Simulation summary

NaVF6 [C2/m] by DFT-r2SCAN -> out-of-plane (⊥ ab) electron effective mass m* 20 m₀, electron effective mass m_e* along the b direction 21 m₀, effective electron mass in the a direction 24 m₀
Ba₅Hf₂N₆ [P1̄, triclinic] by DFT-r2SCAN -> electron mass 19° off the [11̄0] direction 0.50 m₀, CB effective mass m_e* at 22° from the a* direction 0.63 m₀, effective electron mass at 17° to the c direction 0.67 m₀